We ran PET-MAD-S 1.6 (machine-learned potential) on zinc-blende InP in F-43m (-1.5% biaxial strain in the (001) plane) and found that its energy relative to the unstrained cell is 2.990 meV/atom and its mean in-plane stress, positive in tension is -1.252 GPa.